Computed values

Compound & Case & Theory & Remark & High-temperature end of the ALD window for a scan from 50 to 400 °C [°C] \\
\hline
thermal ALD of Ru on Ru(0001) from Ru(acac)2(CO)2, then O3, then H2 & doses: 10 Pa for 2 s then 100 Pa for 10 s then 100 Pa for 10 s, with 5 s purges, acac: acetylacetonate & a mean-field microkinetic model on rev-vdW-DF2 (worse than guessing on published processes) & this model missed its lab check; the model has no sink for the precursor's carbon, so any that stays limits growth; no sign that the precursor is stable; the precursor may go on decomposing, so the real window may end far lower; the film may be impure & 400 \\
Ir growth on the Ir(111) surface by thermal ALD with CpIr(CO)2/O₃/H₂ cycles & doses: 10 Pa for 2 s then 100 Pa for 10 s then 100 Pa for 10 s, with 5 s purges & a mean-field microkinetic model on rev-vdW-DF2 (worse than guessing on published processes) & this model missed its lab check; the precursor already loosens a ligand as it lands; the model has no sink for the precursor's carbon, so any that stays limits growth; no sign that the precursor is stable; the precursor may go on decomposing, so the real window may end far lower; the film may be impure & 400 \\
ABC-type thermal ALD of Rh on Rh(111) (A = Rh(Me-amd)(CO)₂, B = CH₃CH₂I, C = H₂) & doses: 10 Pa for 2 s then 100 Pa for 10 s then 100 Pa for 10 s, with 5 s purges, Me-amd: N,N'-dimethylacetamidinate & a mean-field microkinetic model on RPBE//rev-vdW-DF2 (worse than guessing on published processes) & this model missed its lab check; the model has no sink for the precursor's carbon, so any that stays limits growth; no sign that the precursor is stable; near this end, growth that counts as self-limited may still rise with the dose & 300 \\